Simulation summary

DFT-r2SCAN predicts that the (110) MgScZr2 surface in P4mm (film thickness 11.1 Å) has an E_surf of 1.40 J m⁻².
DFT (LDA) gives Co_{Cu} in orthorhombic Cu2GeSe3 (25% Co-doped) an average DOS within approximately ±0.4 eV of the Fermi level of 0.410 states/eV per atom, a degree of spin polarisation around E_F of -45.51 %, a net μ_spin per cell of 2.098 μ_B and a largest local magnetic moment (spin contribution) of 1.688 μ_B.
HSE06+BSE gives Au2AsPO8 in P-4 an electron–hole binding energy of the lowest direct excitonic state of 1.583 eV and a lowest dipole-allowed exciton energy of 2.077 eV.
OFR2 gives a neutral Au vacancy in PtAu4 in I4/m (30-atom cell, Pt-rich) (remark: doubtful: it includes the strain energy of another functional's geometry) a defect formation energy of 0.92 eV.
DFT-r2SCAN predicts that the (111) Br6Cs2Np surface in Fm-3m (film thickness 12.7 Å) (remark: doubtful) has a calculated band gap of 0.00 eV.
BEEF-vdW predicts that neutral Si_{Ge} (next to 1 C) in CGe3Si2 in P3m1 (supercell size: 54 atoms, reference: pure elements) (remark: doubtful: it includes the strain energy of another functional's geometry) has a defect formation energy of -0.54 eV.
DFT-PBEsol predicts that BIr6Sc2 in Fm-3m has a formation enthalpy of -0.75 eV/atom.
PET-MAD-S 1.6 (machine-learned potential) gives InPd2Ti in P6_3/mmc a formation enthalpy of -0.54 eV/atom.
HISS+SOC gives the (100) Ag3Cl4Li surface in I-42m (film thickness 11.6 Å) a calculated direct band gap of 4.041 eV.
PET-OMat-S (machine-learned potential) predicts that neutral Sn_{i} in Si5Sn in Cmc2_1 (36-atom supercell, Sn-rich conditions) has a defect formation energy of 0.93 eV.
BLYP predicts that a neutral N vacancy in Zr6NO in R-3 (32-atom cell, from the pure elements) (remark: doubtful: it includes the strain energy of another functional's geometry) has a defect formation energy of 3.90 eV.
DFT-r2SCAN predicts that AlPdPt6 in P4/mmm has a unit cell dimension a of 3.909 Å and a c of 7.820 Å.